| formula | symmetry | case | functional | remark | result |
|---|---|---|---|---|---|
| N on O's site in amorphous Ga2O3 | - | at an O site originally bonded to Ga at 1.83 Å, Ga at 1.91 Å, Ga at 1.92 Å | hybrid DFT (HSE06) | a learned potential made the glass; not checked against measurements, and a related check on crystals missed; one site in one model | energy of the oxygen vacancy filling reaction with half a molecule of N2 (defect charge 0 unfilled and -1 filled, Fermi level at the conduction band minimum, negative if favoured) -1.10 eV; energy of the oxygen vacancy filling reaction with half a molecule of N2 (defect charge +2 unfilled and -1 filled, Fermi level at the conduction band minimum, negative if favoured) -2.46 eV |
| gaseous Te(iPr)F | - | name: fluoro(isopropyl)tellurium | ωB97X-D3(BJ) | - | charge on the Te atom from Hirshfeld population analysis (HPA) 0.24 e; Hirshfeld charge q(iPr) -0.01 e; charge on the F atom from Hirshfeld population analysis (HPA) -0.23 e |
| B2H6/Ge(100)-p(2×2), clean surface with buckled dimers | - | coverage 0.78 per nm², reacted: 1 of its B on 1 Ge, 1 of its H on 1 Ge, rearranged, and in the adsorbate 1 B-H bond opened | ωB97M-V//r2SCAN+rVV10 | the same calculation in r2SCAN+rVV10 missed its lab check; other products may be lower | reactive adsorption energy E_ads vs. gas-phase adsorbate (more negative = stronger binding) -0.74 eV |
| gas-phase dissociation ZnCl2(NHMe2)⁺ (in loosely held pieces) → ZnCl2 + HNMe2⁺ | - | - | ωB97M-V//ωB97X-D3(BJ) | not checked against measurements | ΔE_diss(0 K) 0.35 eV |
| HfSiO4 in the amorphous state | - | reaction Hf-O + H2 → Hf-H + H-O of one molecule with one Hf-O bond, one bond selected for low E_TS, r = 2.1 Å, CN(attacked Hf) = 5 O, CN(leaving O) = 3 Hf, θ(Hf–O–Hf) = 97° and 108° relative to the bond | PBE0-D3(BJ) on r2SCAN+rVV10 geometries | not checked against measurements; a learned potential made the glass; the search is unsure in glasses with a metal | energy of the molecular precursor state relative to the gas-phase molecule plus the empty glass -0.08 eV |
| an extra Rh atom in amorphous HfO2 | - | charge -1, Fermi level at mid-gap, mean over cells' lowest sites | r2SCAN+rVV10 on r2SCAN geometries | not checked against measurements; a learned potential made the glass; the glass settled further in some cells | heat of solution relative to bulk Rh 2.92 eV; solution energy relative to a free Rh atom -2.86 eV |
| electron-attachment-induced fragmentation of vapor-phase CrO3 into CrO2⁻ and neutral O | - | - | r2SCAN-D4//ωB97X-D3(BJ) | not checked against measurements; the double hybrid and the other functionals disagree | 0 K thermochemical limit for the reaction 2.50 eV |
| 4H-SiC | P63mc | Zn on Si's site, 4H polytype, charge -1, spin 1/2, on the hexagonal site of Si, about Cs symmetry | hybrid DFT (HSE06) | - | integrated spin density summed over all C sites 0.89 electrons; integrated spin density summed over all Si sites 0.04 electrons; integrated spin density summed over all Zn sites 0.07 electrons |
| H2SO4-mediated Ge–O cleavage of Ge(OH)3-OSiH3 in water (cluster model for the oxide of SiGe) | - | associative route in 1 M pre-associated etchant with 3 extra explicit solvent waters | PBE0-D3(BJ)/SMD//B3LYP-D4 | this method missed its lab check; the change with temperature is unreliable | lg(k/s⁻¹) per bond from Eyring theory at 80 °C and c(preassociated etchant) = 1 mol/L 5.2; lg(k/s⁻¹) per bond from Eyring theory at 160 °C and c(preassociated etchant) = 1 mol/L 4.7 |
| low-density a-InGaZnO4 (ρ = 5.24 g/cm³) | - | Ga atom (bonded to 4 O; 3.53 Å from the defect) at an O vacancy holding one H (charge +1; as H on metal; the missing O was bonded to 2 In and 2 Zn; nearest metals In at 2.2 Å, Zn at 2.3 Å, Zn at 3.2 Å, In at 3.3 Å and Ga at 3.5 Å) | HSE06 on r2SCAN geometries | such values missed their lab check; a learned potential made the glass; includes a lasting rearrangement of the glass | nuclear quadrupole coupling constant C_Q of ⁷¹Ga 17.5 MHz |
| cubic perovskite strontium titanate | - | Mg_Sr center, under the most favourable growth conditions for the dopant, Δμ_Mg = -1.32 eV and Δμ_Sr = -2.34 eV relative to the elemental phases | r2SCAN with HSE06 band edges | not checked against measurements | defect formation energy of the +2 charge state for E_F at the valence band edge 0.12 eV; defect formation energy of the 0 charge state for E_F at the valence band edge 1.49 eV; energy of defect formation with the Fermi level at the gap centre 1.49 eV |
| β-silicon nitride | - | Fe_Si center, -1 charge state, S = 5/2, symmetry close to Cs | PBEsol on HSE06 geometries | - | integrated spin density summed over all Fe sites 3.78 electrons; integrated spin density summed over all N sites 1.03 electrons; integrated spin density summed over all Si sites 0.19 electrons |
| reaction Mo((CH3)3CN)* → Mo(CH3C(CH2)(CH3)N)* + H* on Mo(110) | - | - | rev-vdW-DF2 | this method puts whole depositions too far uphill; a bond is so stretched that an adsorbate may be little more than its pieces; a ligand is bound by another atom than usual | reaction energy for separately adsorbed reactants and products -0.19 eV |
| dissociation of adsorbed SiH2F2 into SiHF2* and H* on Si-terminated NbSi2(10-12) | - | - | harmonic transition-state theory on RPBE//rev-vdW-DF2 | - | log10(k_1/s⁻¹), forward step, T = 200 °C 12.8; log10(k_1/s⁻¹), forward step, T = 300 °C 12.9; log10(k_1/s⁻¹), forward step, T = 400 °C 13.0; log10 of the reverse reaction rate per site in s⁻¹ at unit coverages and 300 °C 10.1; log10 of the reaction probability per gas-surface collision at 300 °C -2.9 |
| two-atom system of uncharged Cl and Hf in free space | - | lowest-energy electronic state found | scalar-relativistic r2SCAN | - | highest occupied molecular orbital energy at a separation of 1.3 Å -3.72 eV; highest occupied molecular orbital energy at a separation of 1.4 Å -3.33 eV; highest occupied molecular orbital energy at a separation of 1.5 Å -3.18 eV; highest occupied molecular orbital energy at a separation of 1.6 Å -3.19 eV; highest occupied molecular orbital energy at a separation of 1.8 Å -3.44 eV; highest occupied molecular orbital energy at a separation of 2 Å -3.82 eV |
| aqueous-phase scission of the germanium–silicon bond in Ge(GeH3)2(OH)-SiH3 (a molecular model for SiGe) by HF | - | direct mechanism with no adduct intermediate, 3 additional explicit waters, etchant concentration 1 mol/L | ωB97M-V/SMD//B3LYP-D4 | this method missed its lab check | electronic energy of the reactant complex relative to the isolated reactants -38.7 kJ/mol; electronic energy of the transition state relative to the separated reactants (Ge-F forms, Ge-Si breaks and 2 H transfers) 110.3 kJ/mol; product complex (PC) electronic energy relative to infinitely separated reactants -61.9 kJ/mol |
| aqueous-phase Si–O bond scission in the SiO2 cluster model Si(OSiH3)F2-OSiH3 by HF in the presence of HCl | - | associative route in 1 M pre-associated etchant with 3 extra explicit solvent waters | ωB97M-V/C-PCM//B3LYP-D4 | this method missed its lab check | free energy of the product complex with respect to the isolated reactants at 25 °C 33.2 kJ/mol |
| reaction H2* + F* → HF* + H* on Ru/Si-terminated CsCl-type RuSi(110) | - | - | harmonic transition-state theory on optB88-vdW//rev-vdW-DF2 | the same calculation in rev-vdW-DF2 missed its lab check on barriers | 200 °C forward rate constant per site at unit coverages, log10(k/s⁻¹) 1.6; 300 °C forward rate constant per site at unit coverages, log10(k/s⁻¹) 3.5; 400 °C forward rate constant per site at unit coverages, log10(k/s⁻¹) 4.9; log10 of the reverse reaction rate per site in s⁻¹ at unit coverages and 300 °C 9.4 |
| reaction RuCp2* → Ru(cyclo[CCHCHCHCH])(Cp)* + H* on Ru(0001) precovered with 10.1 H per nm² | - | 1.59 nm² surface supercell | RPBE//rev-vdW-DF2 | the search may have missed a lower arrangement of the layer; the reactant is unbound in this method, so this means little | activation energy from the adsorbed reactant 0.19 eV |
| the gas-phase reaction AlClF2 → AlF2 + Cl | - | - | r2SCAN+rVV10//PBE0-D3(BJ) | not checked against measurements | ΔH_298K of reaction 477.7 kJ/mol |
| free-standing ZrO2 slab (parent phase: tetragonal P42/nmc, orientation: (110), cation layers: 8) | - | indexed with a = 3.6 Å, b = 3.6 Å, c = 5.2 Å, coverage of 2 H2O per 26 Å² on each surface | r2SCAN+rVV10 | not checked against measurements | mean surface M–(μ_2-OH) distance 2.23 Å; Bader group charge averaged over surface OH species with 2-fold cation coordination -0.69 e |
| SiH* on W(110) | - | 1.14 nm² surface supercell | rev-vdW-DF2 | - | adsorbate formation energy averaged over the layer, 0.9 nm⁻², with chemical potentials set by SiH4(g) and H2(g) -1.68 eV; adsorbate formation energy averaged over the layer, 2.6 nm⁻², with chemical potentials set by SiH4(g) and H2(g) -1.71 eV; adsorbate formation energy averaged over the layer, 5.3 nm⁻², with chemical potentials set by SiH4(g) and H2(g) -1.75 eV; adsorbate formation energy averaged over the layer, 7.9 nm⁻², with chemical potentials set by SiH4(g) and H2(g) -1.71 eV; adsorbate formation energy averaged over the layer, 10.5 nm⁻², with chemical potentials set by SiH4(g) and H2(g) -1.54 eV; adsorbate formation energy averaged over the layer, 12.3 nm⁻², with chemical potentials set by SiH4(g) and H2(g) -1.31 eV |
| product complex of the gas-phase protolysis CoCp2 + N2H4 → Co(NH2NH)Cp + CpH | - | multiplicity = 2 | PBE0-D3(BJ)//ωB97X-D3(BJ) | not checked against measurements | 298 K enthalpy referenced to the isolated reactants 72.5 kJ/mol |
| wurtzite cadmium sulfide | P6_3mc | Sn_S center | r2SCAN+rVV10 | a lower state may be missing; the spin is unsure | no. of unpaired e⁻ (charge +4) 0.0 |
| aqueous cleavage of the Si-O bond of Si(CH3)2(OSi(CH3)3)-OSi(CH3)3 by OH⁻ | - | associative pathway, 3 additional explicit waters, etchant concentration 1 mol/L | LC-ωPBE-D3(BJ)/SMD//B3LYP-D4 | this method missed its lab check | ΔG(separated reactants → reactant complex) at 25 °C 33.2 kJ/mol; ΔG_IM relative to the sum of the isolated reactants (adduct intermediate, T = 25 °C) 91.9 kJ/mol; relative free energy of TS2 at 25 °C (Si-O cleavage, separated reactants taken as zero) 102.5 kJ/mol; free energy of the product complex with respect to the isolated reactants at 25 °C 18.6 kJ/mol |
| coherent rutile TiO2/SnO2 multilayer with periodic (100) stacking | - | space group P2, 3 then 3 cation planes repeated, stress-free, crystal axes of the rutile prototype | r2SCAN+rVV10 | this method missed its lab check; the cell is polar, so this may be a frozen ferroelectric's response; undoped rutile TiO2 comes out much too soft | soft-mode frequency along the a axis 249 1/cm; soft-mode frequency (E ∥ b) 212 1/cm; frequency of the c-polarised soft phonon 91 1/cm; Δε_soft/ε_ion along a 0.60; proportion of the ionic dielectric response along b arising from the soft phonon 0.84; Δε_soft/ε_ion along c 0.16 |
| Mg1 Pd1 Y1 | P-62m | after r2SCAN structural relaxation | r2SCAN + Boltzmann transport with a constant mean free path | not checked against measurements | Δρ_⊥/ρ_0 (orbital, averaged over three axes, Bλ = 100 T·nm) 3.6 %; Δρ_⊥/ρ_0 (orbital, averaged over three axes, Bλ = 1000 T·nm) 65 %; three-axis-averaged longitudinal orbital magnetoresistance at Bλ = 100 T·nm 2.1 %; three-axis-averaged longitudinal orbital magnetoresistance at Bλ = 1000 T·nm 31 % |
| gas-phase dissociation Mo(CO)5(PMe3) → Mo(CO)4(PMe3) + CO | - | - | r2SCAN-D4//ωB97X-D3(BJ) | not checked against measurements | 0 K bond dissociation energy 1.82 eV |
| transition state of the gas-phase reaction RuCp2 + Si(CH3)(OSiH3)3 → Ru(CH3)Cp + Si(OSiH3)3(cyclo[CHCHCHCHCH]) | - | singlet path; second reactant: a molecular model of a methyl; surface modeled: a low-k organosilicate | ωB97X-D3(BJ) | another of the model's groups binds in the highest saddle, which may lie too low | r_Ru–C (breaking bond) 2.24 Å; Mayer bond index of the breaking Ru···C bond 1.04; r_Si–C (breaking bond) 2.24 Å; Mayer bond index of the breaking Si···C bond 0.58; forming Ru–C bond length 2.28 Å; Mayer bond order of the incipient Ru···C bond 0.56 |
| gaseous pyrrole | - | - | binary-encounter-Bethe (BEB) theory on Hartree-Fock orbitals with an ωB97M-V threshold | not checked against measurements | total ionization cross section at an incident electron energy of 70 eV 10.9 Å²; total ionization cross section at an incident electron energy of 100 eV 10.6 Å²; total ionization cross section at an incident electron energy of 200 eV 8.42 Å²; total ionization cross section at an incident electron energy of 500 eV 4.95 Å²; total ionization cross section at an incident electron energy of 1000 eV 3.00 Å² |
| adsorbed atomic La on the La-terminated surface of (331)-oriented C15 Al2La | - | bulk-terminated, minimum-surface-energy termination | RPBE + transition-state theory with r2SCAN vibrations | the same calculation in r2SCAN missed its lab check on pure metals' adatoms; its lowest form is La on Al's site plus Al adatom; a lower path may exist; uses lower magnetic states in which it wasn't relaxed; this ideal face wouldn't be stable in equilibrium | log10 of the in-plane defect diffusivity perpendicular to [-110] in cm²/s at 300 °C -15.3 |
| SnO2 (space group P42/mnm) with 2.08% of the Sn atoms replaced by Sb (5.7×10²⁰ cm⁻³) | - | host at its undoped r2SCAN lattice constants, with an ordered array of neutral impurities | DFT (r2SCAN) | not checked against measurements | spin–orbit coupling (SOC) contribution to the Fermi level position above the conduction band bottom for rigid-band filling of the pure host to the same electron density -0.001 eV |